Task: estimate the PBE result for As2SnZn (Pna21, orthorhombic).
Answer: formation energy -0.18 eV per atom
Experiment gives As2SnZn (I-42d) a formation enthalpy of -58.6 kJ/mol, or -0.152 eV/atom.

Q: What does r²SCANh give for NaBaVO4 (P3)?
A: The formation energy is -2.84 eV per atom.

Q: What does rev-vdW-DF2 give for LiBO2 (I-42d)?
A: The formation energy is -2.52 eV per atom.
In the lab, LiBO2 (P21/c) shows a formation enthalpy of -1032.2 kJ/mol (298.15 K).

Q: What does PBE give for BaMn2S3 (Cmcm, orthorhombic)?
A: The formation energy is -1.18 eV per atom.

Task: estimate the PBE result for Cs4HfSe4 (P-421c, tetragonal).
Answer: formation energy -1.31 eV per atom

Q: What does r2SCAN give for KNO2 (P21/c, monoclinic)?
A: The formation energy is -0.98 eV per atom.
When KNO2 (rhombic) is measured, the formation enthalpy is -88.39 kcal/mol (298 K).

Task: estimate the r2SCAN result for Al4BaCu4 (I4/m, tetragonal) (non-spin-polarized).
Answer: formation energy -0.26 eV per atom

Q: What does r²SCAN+rVV10 give for Cs2Sb (I4/m, tetragonal)?
A: The formation energy is -0.52 eV per atom.

Q: What does r²SCAN+U give for FeGaO4Rb2 (Pc, monoclinic)?
A: The formation energy is -1.91 eV per atom.

Task: estimate the PBE result for FeH8Sr (P21/m, monoclinic).
Answer: formation energy -0.21 eV per atom

Task: estimate the r2SCAN result for ZnGe2As2 (I41/amd).
Answer: formation energy -0.15 eV per atom

Task: estimate the r2SCAN result for Cu2S4TiZn (P-42m, tetragonal).
Answer: formation energy -0.91 eV per atom

Task: estimate the r2SCAN result for Au7Be (C2/m, monoclinic).
Answer: formation energy -0.01 eV per atom

Task: estimate the r2SCAN result for K5PdSb2 (R-3m, rhombohedral).
Answer: formation energy -0.50 eV per atom

Q: What does r2SCAN give for B2FeMg2Rh5 (P4/mbm, tetragonal)?
A: The formation energy is -0.56 eV per atom.

Task: estimate the r2SCAN result for Au5In (R32, rhombohedral).
Answer: formation energy -0.10 eV per atom

Task: estimate the PBEsol result for cubic antiperovskite AsCa3N.
Answer: formation energy -1.16 eV per atom

Task: estimate the r²SCAN+U+rVV10 result for HMn2O4 (P21, monoclinic).
Answer: formation energy -1.73 eV per atom

Task: estimate the r²SCAN+rVV10 result for AgF6RbSc (Imma, orthorhombic).
Answer: formation energy -3.00 eV per atom

Task: estimate the r²SCAN+rVV10 result for RbGa25Ge23Te24 (R3).
Answer: formation energy -0.28 eV per atom

Task: estimate the HSE06 result for PbAu2F8 (P422).
Answer: formation energy -1.47 eV per atom

Q: What does r2SCAN give for Cl4MnNi (Fdd2, orthorhombic)?
A: The formation energy is -1.30 eV per atom.

Task: estimate the r²SCAN+U result for Ac2CoNiO6 (P21/c, monoclinic).
Answer: formation energy -2.49 eV per atom

Task: estimate the r2SCAN result for GaMgSc (P-62m, hexagonal).
Answer: formation energy -0.47 eV per atom